DFT results

* amorphous ternary oxide containing indium and zinc in a mole ratio of 1 to 5, Zn atom (bonded to 4 O; 3.35 Å from the defect) at interstitial H (charge -1; as H on metal; nearest metals Zn at 1.6 Å, Zn at 1.9 Å, Zn at 2.1 Å, Zn at 3.0 Å and Zn at 3.1 Å): r2SCAN (remark: not checked against measurements; a learned potential made the glass; usually not the lowest form at this charge; without the cell's charged background, about 0.2 eV higher per unit of positive charge; with the core hole its sign may differ) initial-state Zn 1s binding-energy shift (relative to its element's mean in the defect-free film) -0.11 eV, initial-state Zn 1s binding-energy shift (relative to the same atom without the defect) -0.27 eV